{"formula": "orthorhombic NiAsSe", "sg": "Pmn2_1", "xc": "DFT (LDA)", "DOS near EF (about ±0.4 eV) [states/eV per atom]": 0.483, "maximum zone-centre vibrational frequency of the computational cell [1/cm]": 276.1}
{"formula": "tetragonal ZnBa3", "sg": "P4/mmm", "xc": "AM05", "DOS near EF (about ±0.4 eV) [states/eV per atom]": 1.254}
{"formula": "hexagonal AlHfB4", "sg": "P6/mmm", "case": "superlattice with a 1 + 1 repeat", "xc": "DFT (LDA)", "DOS near EF (about ±0.4 eV) [states/eV per atom]": 0.188}
{"formula": "tetragonal Au3ZnTa4Zr4", "sg": "I4mm", "xc": "SOGGA", "DOS near EF (about ±0.4 eV) [states/eV per atom]": 0.821}
{"formula": "monoclinic ordered Sr0.5Ca0.5Ag2", "sg": "Cm", "xc": "OFR2", "DOS near EF (about ±0.4 eV) [states/eV per atom]": 0.386}
{"formula": "orthorhombic RhBaSi3", "sg": "Fmm2", "xc": "LAK", "DOS near EF (about ±0.4 eV) [states/eV per atom]": 0.394}
{"formula": "tetragonal CuCaSb", "sg": "P4/nmm", "xc": "DFT-r2SCAN", "DOS near EF (about ±0.4 eV) [states/eV per atom]": 0.121, "maximum zone-centre vibrational frequency of the computational cell [1/cm]": 199.3}
{"formula": "orthorhombic AlNi2Pt2Co4Si3", "sg": "Fmm2", "xc": "DFT-PBEsol", "DOS near EF (about ±0.4 eV) [states/eV per atom]": 0.813, "Hill shear modulus [GPa]": 59.74, "Hill-averaged Young's modulus [GPa]": 162.5, "maximum zone-centre vibrational frequency of the computational cell [1/cm]": 441.4, "mixing energy relative to Co2PtNiSi2 and Co2PtNiAl2 in the P-4m2 structure [meV/atom]": -6.857, "Poisson's ratio (Hill)": 0.360}